Si(111) functionalized with OH at one per top Si atom, one impact of a neutral 25 eV Ar atom, θ = 0°, aim point 0.1 Å from the topmost Si atom, impact parameters 0.70 Å to H at 2.1 Å above the top and 0.18 Å to O at 1.7 Å above the top, T = 0 K; r2SCAN molecular dynamics (remark: not checked against measurements; one trajectory, not a mean); kinetic energy of the scattered Ar 0.44 eV; E$_{out}$/E$_{in}$ for reflected Ar 1.7 %; outgoing angle of the reflected argon atom with respect to the surface normal 26 degrees; deflection angle of the reflected Ar from its incoming direction 154 degrees